{"compound": "Y2TaMnSi2", "space_group": "#115", "method": "r²SCAN", "electrons per atom (filled shells, Y 4d)": 2.1, "band centre from the Fermi level (filled shells, Y 4d) [eV]": -1.97, "electrons per atom (filled shells, Ta 5d)": 4.1, "band centre from the Fermi level (filled shells, Ta 5d) [eV]": -2.19, "electrons per atom (filled shells, Mn 3d)": 5.7, "band centre from the Fermi level (filled shells, Mn 3d) [eV]": -2.46}
{"compound": "CaFeRuSi2", "space_group": "I-4m2", "method": "r²SCAN", "states at the Fermi level [per eV per atom]": 0.39}